Calculated properties

MgSe2 [C2/m], (001) surface, 9.7 Å film by r2SCAN -> ionization potential 5.48 eV
ordered Ta0.5Nb0.5W0.5Mo0.5 (110) surface [P4mm], 9.0 Å thick by HSE06 -> calculated band gap 0.00 eV
YBiO2I2 [P4mm], neutral I vacancy (next to 1 Bi, 8 I, 4 O and 4 Y), 24-atom cell by optB86b-vdW (remark: doubtful: the moment doesn't fit the electron count, so bands are partly filled on this k-mesh) -> net spin moment of the cell 0.777 μB, largest spin moment on one atom 0.053 μB
Ir3 Sc2 Zn1 [P-3m1] by r2SCAN -> formation energy -0.84 eV/atom
Ag1 Ba1 Ga1 Mg2 [I4mm] by MACE-MPA-0 (machine-learned potential) -> formation energy -0.29 eV/atom
NaPdTl2F6 [I4/mmm] by r²SCAN+SOC -> density of states within about 0.4 eV of the Fermi level 0.285 states/eV per atom
BaSr2Zn [P4mm] by optB88-vdW -> density of states within about 0.4 eV of the Fermi level 1.026 states/eV per atom
Zr5VRu4 [P4/mmm], (110) surface, 9.1 Å film by PBEsol (remark: doubtful) -> surface energy 2.16 J/m2
Al2 Cu3 Ni1 [C2/m] by PBEsol -> calculated band gap 0.00 eV
As1 Si5 Y8 [I-4], neutral Si vacancy (V_Si) (site 2 of 2), 28-atom supercell, referenced to the pure elements by r²SCAN+SOC (remark: doubtful: it includes the strain energy of another functional's geometry) -> formation energy 2.85 eV
yttrium(II) oxide [R-3m] by HSEsol -> calculated gap between filled and empty levels 0.036 eV
β-Ti3Au [Pm-3n], Mn at the Ti position (Mn_Ti), 1/24 substitution by r²SCAN+rVV10 (remark: doubtful: the cells may be in different spin or electronic states, so their differences needn't come from the stated change) -> substitution energy 0.02 eV